Al substituting for Ti in a TiN(111)/monoclinic HfO2(001)/TiN(111) stack, on a site coordinated to 1 Hf + 3 N + 1 O in the electrode plane adjoining interface 1, at an areal concentration of 6.3×10¹³ cm⁻² | HSE (remark: one site in one model; far spins add noise; a hybrid's energy for a metal is a doubtful reference; not checked against measurements) | formation energy at the electrode's Fermi level (against fcc Al and hcp Ti): 1.34 eV